Computed values

According to r2SCAN, a (100)-oriented tetragonal silver bifluoride surface (space group I4/mcm) has an ionization potential (IP) of 7.12 eV. According to r2SCAN, the (102) surface of RbCuTe (space group Cmcm) has an ionization potential (IP) of 4.01 eV. At the r2SCAN level, a (100)-oriented monoclinic ordered Hg₀.₅Zn₀.₅AsP surface (space group P2₁/c) shows an ionization potential (IP) of 4.51 eV. At the PBEsol level, a (010)-oriented monoclinic ZnReSiO₂N₂ surface (space group Cm) shows an ionization potential (IP) of 5.32 eV. At the r²SCAN+rVV10 level, a (112)-oriented tetragonal silver gallium selenide surface (space group P-4m2) shows an ionization potential (IP) of 5.66 eV. According to r2SCAN, a (110)-oriented chalcopyrite lithium gallium telluride surface has an ionization potential (IP) of 5.83 eV. At the r2SCAN level, a (001)-oriented olivine-type NaLuSiO₄ surface shows an ionization potential (IP) of 5.77 eV. According to r2SCAN, a (010)-oriented orthorhombic zinc tin nitride surface (space group Pmc2₁) has an ionization potential (IP) of 5.59 eV. At the r²SCAN+D4 level, a (0001)-oriented hexagonal V₆MoSe₁₄ surface (space group P6₃/m) shows an ionization potential (IP) of 5.68 eV. According to r2SCAN, a (10-14)-oriented rhombohedral magnesium silicon nitride surface (space group R-3m) has an ionization potential (IP) of 4.79 eV. According to r²SCAN+rVV10, the (001) surface of RaCO3 (space group P21/m) has an ionization potential (IP) of 5.24 eV. According to r2SCAN, a (110)-oriented α-PbO2-type tin dioxide surface (space group Pbcn) has an ionization potential (IP) of 7.47 eV. In experiments on SnO2 (P42/mnm), the ionisation energy is 7.9 eV. At the r2SCAN level, the (100) surface of NaLiO (space group Pnma) shows an ionization potential (IP) of 3.90 eV. According to r2SCAN, a (0001)-oriented rhombohedral Ac₂B₁₅ surface (space group R-3m) has an ionization potential (IP) of 3.91 eV. According to r2SCAN, a (010)-oriented wurtz-stannite copper zinc silicon sulfide surface has an ionization potential (IP) of 5.10 eV. According to r2SCAN, the (001) surface of Ag2HgGeS4 (space group I-42m) has an ionization potential (IP) of 5.32 eV.